First-principles data

Within r2SCAN+rVV10, a substrate-free Hf<sub>0.5</sub>Zr<sub>0.5</sub>O<sub>2</sub> film 8 cation layers thick, cut parallel to the (110) plane of the monoclinic P21/c crystal (alternating Hf/Zr layers, coverage of 1 HF per 38 Å² surface cell on each side) (remark: not checked against measurements; sensitive to the arrangement of H) is found to have an abs. face-to-face vacuum-level offset of 0.08 eV and an ionisation energy minus that of the adsorbate-free film (taken from the bulk valence band edge, mean of both sides) of 1.57 eV.
Within r2SCAN on r2SCAN+rVV10 geometries, a vacuum-separated ZrO<sub>2</sub> (100) slab containing 8 cation planes and constructed from the tetragonal structure (space group P42/nmc) (Miller indices based on a 3.6 × 3.6 × 5.2 Å unit cell, each surface carrying 3 extra O in peroxide form per 37 Å² cell) (remark: not checked against measurements; it may have no barrier to the lower form; only metastable) is found to have an abs. face-to-face vacuum-level offset of 0.40 eV.